Computed values

[DFT-r2SCAN] intermetallic Zr₂Rh₃Ir₃ in Pmmm: wavelength of the reflectance dip = 520 nm, reflectivity at the bottom of the spectral dip = 46 %
[r2SCAN+rVV10] Sc₃In₃TiSe₈ (scandium indium titanium selenide) in R3̄m: wavelength of the reflectance dip = 620 nm, reflectivity at the bottom of the spectral dip = 32 %
[DFT-r2SCAN] intermetallic MgTiNiPt in F4̄3m: wavelength of the reflectance dip = 510 nm, reflectivity at the bottom of the spectral dip = 43 %
[DFT-r2SCAN] TiNbGaN (titanium niobium gallium nitride) in P6̄m2: wavelength of the reflectance dip = 650 nm, reflectivity at the bottom of the spectral dip = 48 %
[DFT-r2SCAN] Y4PNSe2 in P2/m: wavelength of the reflectance dip = 570 nm, reflectivity at the bottom of the spectral dip = 16 %
[DFT-r2SCAN] V₂ZnC (vanadium zinc carbide) in R3m: wavelength of the reflectance dip = 600 nm, reflectivity at the bottom of the spectral dip = 49 %
[DFT-r2SCAN] intermetallic Sc₂FeCu in Fm3̄m: wavelength of the reflectance dip = 440 nm, reflectivity at the bottom of the spectral dip = 36 %
[DFT-r2SCAN] Y2Pt9Cu in P4/mmm: wavelength of the reflectance dip = 670 nm, reflectivity at the bottom of the spectral dip = 49 %
[DFT-r2SCAN] intermetallic Y₂CoZn in P4/mmm: wavelength of the reflectance dip = 520 nm, reflectivity at the bottom of the spectral dip = 41 %
[DFT-r2SCAN] intermetallic Th₂Ga in I4/mcm: wavelength of the reflectance dip = 610 nm, reflectivity at the bottom of the spectral dip = 70 %
[DFT-r2SCAN] ordered Ba₂Mg₀.₅Zn₀.₅ in P4/mmm: wavelength of the reflectance dip = 490 nm, reflectivity at the bottom of the spectral dip = 41 %
[DFT-r2SCAN] intermetallic Ti₂Ir₃In in P4/mmm: wavelength of the reflectance dip = 570 nm, reflectivity at the bottom of the spectral dip = 51 %